Calculated properties

formula; symmetry; case; functional; remark; surface energy [J/m2]; lab value
RhSn2(311) surface; Fm-3m; 11.4 Å thick; GGA-PBEsol; -; 1.18; -
SrB6; Pm-3m; (110) surface, 5.9 Å film; PBEsol+D3(BJ); doubtful: it includes the strain energy of another functional's geometry; 3.31; -
Li2ZnSi(0001) surface; P63/mmc; 12.2 Å thick; r2SCAN+D3(BJ); doubtful: it includes the strain energy of another functional's geometry; 0.60; -
Ca2Pd6As3; P-62m; (10-10) surface, 12.6 Å film; GGA-PBEsol; -; 0.94; -
WIr2Ga(110) surface; P4/mmm; 4.0 Å thick; HSE; doubtful: it includes the strain energy of another functional's geometry; 2.80; -
Ga-III(101) surface; -; 9.5 Å thick; DFT-LDA; -; 0.59; Ga (Cmce): mean surface energy = 0.77 J/m² (293 K)
RuNi2Cu(110) surface; P4/mmm; 5.4 Å thick; BEEF-vdW; doubtful: it includes the strain energy of another functional's geometry; 2.24; -
K2NaRhF6(110) surface; Fm-3m; 11.8 Å thick; HSE; -; 0.45; -
Sc2SbTe(11-20) surface; R-3m; 8.2 Å thick; PET-MAD-S 1.6 (machine-learned potential); -; 0.92; -
Mn2Fe3Pt2Ni3(110) surface; P4mm; 3.7 Å thick; HSE; "not the ground state; doubtful: it includes the strain energy of another functional's geometry"; 1.81; -
SrRh2SiGe(110) surface; P4/nmm; 4.2 Å thick; GGA-PBEsol; -; 1.23; -
SrIn5(100) surface; Cmmm; 7.0 Å thick; r²SCAN; -; 0.50; -
ordered InSe0.5S0.5(110) surface; Pmn21; 7.6 Å thick; mBEEF; doubtful: it includes the strain energy of another functional's geometry; 0.40; -
Sc4GaAlN2(11-20) surface; P-6m2; 6.4 Å thick; HSE; doubtful: it includes the strain energy of another functional's geometry; 1.52; -
Pu2Rh2In(100) surface; P4/mbm; 11.1 Å thick; r²SCAN; -; 1.21; -
Hf2TaSi2(100) surface; P4/mbm; 16.9 Å thick; r²SCAN; -; 2.80; -
Ni3AuZn2(110) surface; P4/mmm; 5.9 Å thick; vdW-DF-cx; doubtful: it includes the strain energy of another functional's geometry; 2.17; -
MnBiO4; Cmmm; (010) surface, 6.7 Å film; PET-OMat-S (machine-learned potential); -; 0.67; -
Sc4FeZn3(110) surface; P4/mmm; 9.1 Å thick; MACE-MPA-0 (machine-learned potential); -; 1.29; -
CeOsSi3(100) surface; I4mm; 10.4 Å thick; r2SCAN+rVV10; doubtful: it includes the strain energy of another functional's geometry; 1.81; -
Ta2Mo; C2/m; (100) surface, 12.0 Å film; HSE; doubtful: it includes the strain energy of another functional's geometry; 3.31; -
ZrMoSi(010) surface; Pnma; 5.2 Å thick; mBEEF; doubtful: it includes the strain energy of another functional's geometry; 2.55; -
Y2IrSi2(100) surface; P4/mbm; 12.9 Å thick; r²SCAN; -; 1.57; -
AlB2-type TaB2(11-20) surface; P6/mmm; 9.3 Å thick; DFT-LDA; doubtful: it includes the strain energy of another functional's geometry; 2.97; -
CaRu4Sn6(001) surface; I-42m; 14.7 Å thick; r²SCAN; -; 1.48; -
SrCaSi; F-43m; (110) surface, 12.9 Å film; MS-PBEl; doubtful: it includes the strain energy of another functional's geometry; 0.64; -
RuRh2Pd; P4/mmm; (110) surface, 5.7 Å film; r²SCAN; -; 2.51; -
Sc2ZrCo3(110) surface; P4/mmm; 8.8 Å thick; r2SCAN+rVV10; doubtful: it includes the strain energy of another functional's geometry; 2.18; -
HfTaNiSi2(010) surface; C2/m; 5.7 Å thick; HSE; doubtful: it includes the strain energy of another functional's geometry; 2.64; -
YRu4P2(001) surface; P42/mnm; 9.4 Å thick; PET-MAD-S 1.6 (machine-learned potential); -; 2.34; -
CsAlSe2(110) surface; Ama2; 13.8 Å thick; r2SCAN+D4; doubtful: it includes the strain energy of another functional's geometry; 0.47; -
Ba4SbTe2Cl(100) surface; I4/mmm; 10.3 Å thick; N12; doubtful: it includes the strain energy of another functional's geometry; 0.23; -